When FeBiO4 (space group I41/a) (at 6 GPa) is calculated with r2SCAN, the average DOS within approximately ±0.4 eV of the Fermi level is 0.215 states/eV per atom, the spin polarization ratio near the Fermi energy is 40.60 % and the maximum site-projected spin moment is 2.749 μ_B.

When MgVF6 (space group P4/mmm) (P4/mmm order with 33% unlike pairs) is calculated with r2SCAN, the average DOS within approximately ±0.4 eV of the Fermi level is 0.348 states/eV per atom, the maximum site-projected spin moment is 1.110 μ_B and the energy relative to the ordered Fm3̄m structure is 148.8 meV per atom.

We ran PBEsol on VPt₂ (space group I4₁/amd, no. 141) (on the lattice of MnPt2) and found that its average DOS within approximately ±0.4 eV of the Fermi level is 1.047 states/eV per atom.

We ran HISS+SOC on TaNbW₂Co₈ (space group P3m1, no. 156) (-3% uniaxial strain along [1-100]) and found that its average DOS within approximately ±0.4 eV of the Fermi level is 0.612 states/eV per atom.